Simulation summary

At the r2SCAN level, LaPaO4 (space group R-3m) shows a calculated direct band gap of 3.85 eV.

At the r2SCAN level, Mg4GeS2 (space group Fd-3m) shows a crystallographic density Dx of 2.47 g/cm3, an energy above the convex hull of competing phases of 241 meV/atom and a cohesive energy Ec of 3.24 eV atom⁻¹.

At the r2SCAN+U level, pyrochlore Ca2Os2O7 shows a crystallographic density Dx of 7.05 g/cm3 and an energy above the convex hull of competing phases of 15 meV/atom.

According to r2SCAN, Mg2PtIn(20-23) surface (space group P63/mmc) has a surface energy γ of 1.00 J m⁻².

At the r2SCAN+rVV10 level, Ag2SnF6 (space group P-31m) shows a ΔEf of -2.09 eV atom⁻¹.

At the r2SCAN level, an interstitial copper atom in Y3NbO7 (space group C2221) shows an E_bind (single Cu interstitial) of -3.35 eV, an excess volume of the cell with one added Cu atom over the pristine cell of 5.3 Å3 and a Cu-induced change in net cell magnetic moment (one atom added) of 1 μB.

At the r2SCAN+U level, MgVSi2O6 (space group C2/c) shows a volume per atom of 10.3 Å3/atom.

At the r2SCAN level, an interstitial hydrogen atom in L12 YIn3 shows an E_bind (single H interstitial) of -0.67 eV, an excess volume of the cell with one added H atom over the pristine cell of 6.3 Å3 and a H-induced change in net cell magnetic moment (one atom added) of 0.00 μB.